With harmonic transition-state theory on optB88-vdW//rev-vdW-DF2, we obtain for the reaction IrO(Cp)* → Ir(Cp)* + O* on Ir(100) (remark: the same calculation in rev-vdW-DF2 missed its lab check on barriers) a base-10 logarithm of the per-site reverse rate constant in s⁻¹ at 300 °C and unit coverages of 3.7.

With harmonic transition-state theory on rev-vdW-DF2, we obtain for the dissociation of adsorbed CH₃CH₂I into adsorbed CH₂CH₂I and H on CH₂CHCHCH₂-precovered Mo(110) (1.8 CH₂CHCHCH₂ per nm²) (1.12 nm² of surface per periodic cell) (remark: this method missed its lab check on clean surfaces' barriers; an adsorbed state may be short-lived; the layer has a lower arrangement that the search missed; the saddle is mainly another motion than the bond's breaking; further bonds break past the saddle) a base-10 logarithm of the per-site reverse rate constant in s⁻¹ at 300 °C and unit coverages of 7.1.

With harmonic transition-state theory on r²SCAN+rVV10//rev-vdW-DF2, we obtain for Pt(CH₃)₂(CO)₂(a) → Pt(CH₃)(CO)₂(a) + CH₃(a) on the platinum (111) surface (remark: the same calculation in rev-vdW-DF2 missed its lab check on barriers; a ligand is bound by another atom than usual) a base-10 logarithm of the per-site reverse rate constant in s⁻¹ at 300 °C and unit coverages of 3.2.

With harmonic transition-state theory on r²SCAN+rVV10//rev-vdW-DF2, we obtain for the reaction Rh(MeCp)(chd)* → Rh(cyclo[CH2CHCHCHCHCH])(MeCp)* + H* on Rh(111) (chd: 1,3-cyclohexadiene) (remark: the same calculation in rev-vdW-DF2 missed its lab check on barriers; an adsorbate's ring lies on the surface, and has nearly left its metal; the slab's lower magnetic state isn't used) a base-10 logarithm of the per-site reverse rate constant in s⁻¹ at 300 °C and unit coverages of -16.2.

Calculations on *SiH₄ + *Br → *SiH₃ + *HBr on MoSi₂(101̄1) (hexagonal, Si-terminated) with harmonic transition-state theory on RPBE//rev-vdW-DF2 yield a base-10 logarithm of the per-site reverse rate constant in s⁻¹ at 300 °C and unit coverages of 2.2.

Calculations on the reaction Ru(dmpd)2* + O* → Ru(CH3C(CH2)CC(CH2)CH3)(dmpd)* + OH* on Ru(10-11) (dmpd: 2,4-dimethylpentadienyl) with harmonic transition-state theory on optB88-vdW//rev-vdW-DF2 (remark: the same calculation in rev-vdW-DF2 missed its lab check on barriers; close to its periodic image, so may depend on the cell's size) yield a base-10 logarithm of the per-site reverse rate constant in s⁻¹ at 300 °C and unit coverages of -18.5.

Calculations on the elementary step SiH₂Cl₂* → SiHCl₂* + H* on NbSi₂(101̄2) (Si termination) with CH₃ pre-adsorbed at 7.8 per nm² (1.53 nm² of surface per periodic cell) with harmonic transition-state theory on rev-vdW-DF2 (remark: this method missed its lab check on clean surfaces' barriers; the surface itself rearranges; the layer rearranges into a higher form than its reference, and a lower one may exist; may include a further rebuilding of the surface; the barrier may be far too high, as the top wasn't joined to the reactant; no saddle, as the path falls straight to the products) yield a base-10 logarithm of the per-site reverse rate constant in s⁻¹ at 300 °C and unit coverages of 2.3.

With harmonic transition-state theory on optB88-vdW//rev-vdW-DF2, we obtain for the reaction SiHCl3* → SiHCl2* + Cl* on Si-terminated Mo3Si(110) precovered with 3.7 N(CH3)2 per nm² (1.35 nm² cell) (remark: the same calculation in rev-vdW-DF2 missed its lab check on clean surfaces' barriers; the layer rearranges into a higher form than its reference, and a lower one may exist; the barrier may be too high, as the path starts above the reactants' lowest state; the search may have missed a lower arrangement of the layer; a lower path may have been missed; DFT didn't follow the whole path) a base-10 logarithm of the per-site reverse rate constant in s⁻¹ at 300 °C and unit coverages of -5.1.